amorphous oxide of In and Ga in the atomic ratio 1:2, O atom (bonded to 3 In and 1 Ga; 3.81 Å from the defect) at an O vacancy (charge 0; the missing O was bonded to 3 Ga; nearest metals Ga at 1.5 Å, Ga at 1.5 Å, Ga at 2.4 Å, Ga at 3.0 Å and Ga at 3.0 Å) / r²SCAN (remark: not checked against measurements; a learned potential made the glass; with the core hole its sign may differ) / initial-state oxygen 1s core-electron binding energy minus its mean value in the film without defects -0.04 eV / initial-state chemical shift of the O 1s XPS binding energy from the same atom's defect-free value -0.08 eV
amorphous mixed oxide of indium, gallium and zinc in the atomic proportions 2:1:3, O atom (bonded to 2 In and 2 Zn; 3.47 Å from the defect) at an O vacancy (charge 0; the missing O was bonded to 2 In, 1 Ga and 1 Zn; nearest metals In at 1.7 Å, Zn at 1.9 Å, Ga at 2.1 Å, In at 2.7 Å and Zn at 3.7 Å) / r²SCAN (remark: not checked against measurements; a learned potential made the glass; with the core hole its sign may differ) / initial-state oxygen 1s core-electron binding energy minus its mean value in the film without defects -0.22 eV / initial-state chemical shift of the O 1s XPS binding energy from the same atom's defect-free value -0.03 eV
amorphous In-Zn oxide (In:Zn = 2:1), O atom (bonded to 2 In and 2 Zn; 2.55 Å from the defect) at an O vacancy (charge 0; the missing O was bonded to 4 In; nearest metals In at 1.4 Å, In at 2.0 Å, In at 2.4 Å, In at 2.8 Å and Zn at 3.7 Å) / r²SCAN (remark: not checked against measurements; a learned potential made the glass; with the core hole its sign may differ) / initial-state oxygen 1s core-electron binding energy minus its mean value in the film without defects 0.12 eV / initial-state chemical shift of the O 1s XPS binding energy from the same atom's defect-free value 0.40 eV
amorphous In-Ga oxide (In:Ga = 1:1), O atom (bonded to 2 In and 1 Ga; 3.65 Å from the defect) at interstitial H (charge -1; as a hydroxyl; nearest metals Ga at 2.5 Å, In at 2.5 Å, In at 2.7 Å, In at 2.7 Å and In at 2.8 Å) / r²SCAN (remark: not checked against measurements; a learned potential made the glass; it may ionize in a larger cell; metals trap two of the electrons, and in HSE06 such forms are almost never as stable as charge +1; includes a lasting rearrangement of the glass; without the cell's charged background, about 0.2 eV higher per unit of positive charge; with the core hole its sign may differ) / initial-state oxygen 1s core-electron binding energy minus its mean value in the film without defects -0.39 eV / initial-state chemical shift of the O 1s XPS binding energy from the same atom's defect-free value 0.34 eV
amorphous oxide of Ga and Zn in the atomic ratio 1:1, O atom (bonded to 2 Ga and 1 Zn; 3.36 Å from the defect) at an O vacancy (charge 0; the missing O was bonded to 4 Zn; nearest metals Zn at 1.8 Å, Zn at 1.8 Å, Zn at 1.9 Å, Zn at 3.0 Å and Ga at 3.3 Å) / r²SCAN (remark: not checked against measurements; a learned potential made the glass; with the core hole its sign may differ) / initial-state oxygen 1s core-electron binding energy minus its mean value in the film without defects 0.20 eV / initial-state chemical shift of the O 1s XPS binding energy from the same atom's defect-free value 0.07 eV
amorphous oxide of In and Zn in the atomic ratio 1:3, O atom (bonded to 2 In and 2 Zn; to 1 In and 2 Zn without the defect; 3.33 Å from the defect) at interstitial H (charge +1; as a hydroxyl; nearest metals Zn at 2.3 Å, Zn at 2.5 Å, In at 2.6 Å, In at 2.9 Å and Zn at 2.9 Å) / r²SCAN (remark: not checked against measurements; a learned potential made the glass; includes a lasting rearrangement of the glass; without the cell's charged background, about 0.2 eV higher per unit of positive charge; with the core hole its sign may differ) / initial-state oxygen 1s core-electron binding energy minus its mean value in the film without defects 0.35 eV / initial-state chemical shift of the O 1s XPS binding energy from the same atom's defect-free value 0.50 eV
amorphous mixed oxide of indium, gallium and zinc in the atomic proportions 10:1:1, O atom (bonded to 4 In; 3.79 Å from the defect) at an O vacancy (charge 0; the missing O was bonded to 3 In and 1 Ga; nearest metals Ga at 1.7 Å, In at 1.9 Å, In at 2.4 Å, In at 2.9 Å and In at 3.5 Å) / r²SCAN (remark: not checked against measurements; a learned potential made the glass; with the core hole its sign may differ) / initial-state oxygen 1s core-electron binding energy minus its mean value in the film without defects 0.28 eV / initial-state chemical shift of the O 1s XPS binding energy from the same atom's defect-free value -0.04 eV
amorphous In-Ga oxide (In:Ga = 2:1), O atom (bonded to 2 In and 1 Ga; 3.64 Å from the defect) at interstitial H (charge -1; as H on metal; nearest metals Ga at 1.7 Å, In at 2.2 Å, In at 2.8 Å, Ga at 2.9 Å and Ga at 3.1 Å) / r²SCAN (remark: not checked against measurements; a learned potential made the glass; the structure isn't a minimum in HSE06; usually not the lowest form at this charge; without the cell's charged background, about 0.2 eV higher per unit of positive charge; with the core hole its sign may differ) / initial-state oxygen 1s core-electron binding energy minus its mean value in the film without defects -0.21 eV / initial-state chemical shift of the O 1s XPS binding energy from the same atom's defect-free value 0.04 eV
amorphous In-Ga oxide (In:Ga = 3:1), O atom (bonded to 2 In and 1 Ga; 3.45 Å from the defect) at interstitial H (charge -1; as a hydroxyl; nearest metals Ga at 2.4 Å, In at 2.4 Å, In at 2.5 Å, In at 2.7 Å and In at 3.5 Å) / r²SCAN (remark: not checked against measurements; a learned potential made the glass; metals trap two of the electrons, and in HSE06 such forms are almost never as stable as charge +1; includes a lasting rearrangement of the glass; without the cell's charged background, about 0.2 eV higher per unit of positive charge; with the core hole its sign may differ) / initial-state oxygen 1s core-electron binding energy minus its mean value in the film without defects -0.10 eV / initial-state chemical shift of the O 1s XPS binding energy from the same atom's defect-free value 0.19 eV
amorphous mixed oxide of indium, gallium and zinc in the atomic proportions 1:4:1, O atom (bonded to 1 In, 1 Ga and 1 Zn; 3.61 Å from the defect) at interstitial H (charge +1; as a hydroxyl; nearest metals Ga at 2.2 Å, Zn at 2.4 Å, Ga at 2.7 Å, In at 2.8 Å and In at 2.9 Å) / r²SCAN (remark: not checked against measurements; a learned potential made the glass; without the cell's charged background, about 0.2 eV higher per unit of positive charge; with the core hole its sign may differ) / initial-state oxygen 1s core-electron binding energy minus its mean value in the film without defects 0.22 eV / initial-state chemical shift of the O 1s XPS binding energy from the same atom's defect-free value 0.29 eV
amorphous mixed oxide of indium, gallium and zinc in the atomic proportions 3:2:1, O atom (bonded to 3 Ga; to 1 In and 2 Ga without the defect; 1.95 Å from the defect) at interstitial H (charge -1; as a hydroxyl; nearest metals Ga at 2.4 Å, Ga at 2.5 Å, In at 2.6 Å, In at 2.9 Å and Ga at 3.3 Å) / r²SCAN (remark: not checked against measurements; a learned potential made the glass; metals trap two of the electrons, and in HSE06 such forms are almost never as stable as charge +1; without the cell's charged background, about 0.2 eV higher per unit of positive charge; with the core hole its sign may differ) / initial-state oxygen 1s core-electron binding energy minus its mean value in the film without defects -0.06 eV / initial-state chemical shift of the O 1s XPS binding energy from the same atom's defect-free value -0.02 eV
amorphous mixed oxide of indium, gallium and zinc in the atomic proportions 5:1:3, O atom (neighbours Ga at 1.86 Å (which has 4 O), In at 2.11 Å (5 O), In at 2.29 Å (5 O), In at 2.53 Å (6 O); 2.48 Å from the defect) at interstitial H (charge -1; as H on metal; nearest metals Zn at 1.7 Å, In at 1.9 Å, Zn at 2.5 Å, Ga at 2.9 Å and In at 3.2 Å) / r²SCAN (remark: not checked against measurements; a learned potential made the glass; usually not the lowest form at this charge; without the cell's charged background, about 0.2 eV higher per unit of positive charge; with the core hole its sign may differ) / initial-state oxygen 1s core-electron binding energy minus its mean value in the film without defects 0.26 eV / initial-state chemical shift of the O 1s XPS binding energy from the same atom's defect-free value -0.71 eV